Calculated properties

We ran DFT (PBEsol) on C₃Si₂Ti [P3m1, #156] and found that its Debye temperature Θ_D from the average sound velocity is 720.2 K. We ran PET-OMAD-S (machine-learned potential) on Ge₂PbSi₂ [Imm2, #44] and found that its bulk modulus B is 59 GPa.